Simulation summary

r²SCAN + Landauer transport gives S interstitial at the asymmetric Σ75 (3 -4 0)/(2 -11 10) grain boundary in bcc Mo (52.2°) (stability rank 31 (of 93 sites, from the most stable down) by ML interatomic potential, 0.67 solute atoms per nm² of area) (remark: this method missed its lab check on pure metals' clean boundaries; the solute changed the boundary's structure) an excess specific resistance relative to the clean boundary of 0.101 fΩ m², a Sharvin-corrected specific resistance of 1.05 fΩ m², an average electron reflection coefficient, incident from the (3 -4 0) grain of 55.5 %, an average electron reflection coefficient, incident from the (2 -11 10) grain of 54.8 % and a Landauer G/A of 0.5277 ×10¹⁵ S/m². LAK + Landauer transport predicts that Si at the Σ5 [001] symmetric tilt grain boundary with (210) boundary plane in fcc Cu (substitutional at Cu site, 1.17 solute atoms/nm²) (remark: the same calculation in r2SCAN missed its lab check on pure metals' clean boundaries; may not be converged) has an excess specific resistance relative to the clean boundary of 0.054 fΩ m², a Sharvin-corrected specific resistance of 0.199 fΩ m², a R̄ of 18.7 % and a Landauer G/A of 0.9386 ×10¹⁵ S/m². r²SCAN + Landauer transport gives the C interstitial solute at the 64° (8 -9 1 12)/(3 2 -5 -18) asymmetric GB in hcp-Ru (stability rank 1 (of 106 sites, from the most stable down) by ML interatomic potential, 0.8 solute atoms per nm² of area) (remark: this method missed its lab check on pure metals' clean boundaries) an excess specific resistance relative to the clean boundary of 0.016 fΩ m², a Sharvin-corrected specific resistance of 0.708 fΩ m², an average electron reflection coefficient, incident from the (8 -9 1 12) grain of 54.1 %, an average electron reflection coefficient, incident from the (3 2 -5 -18) grain of 55.9 % and a Landauer G/A of 0.7769 ×10¹⁵ S/m². r²SCAN + Landauer transport predicts that Ti at the Σ11 (113) symmetric tilt boundary about [1-10] in fcc Rh (substitutional at Rh site, 1.19 solute atoms/nm²) (remark: this method missed its lab check on pure metals' clean boundaries; may not be converged) has an excess specific resistance relative to the clean boundary of 0.046 fΩ m², a Sharvin-corrected specific resistance of 0.241 fΩ m², a R̄ of 36.2 % and a Landauer G/A of 1.506 ×10¹⁵ S/m². PBEsol + Landauer transport gives Al-site Ni in the Σ5 (310)/[001] symmetric tilt GB of RuAl with the CsCl structure (3.55 solute atoms/nm²) (remark: the same calculation in r2SCAN missed its lab check on pure metals' clean boundaries; what a magnetic solute adds depends strongly on the functional; the functionals differ on the solute's moment; may not be converged; its magnetic state is unsure) an excess specific resistance relative to the clean boundary of 0.080 fΩ m², a Sharvin-corrected specific resistance of 2.33 fΩ m², a R̄ of 75.3 % and a Landauer G/A of 0.3236 ×10¹⁵ S/m².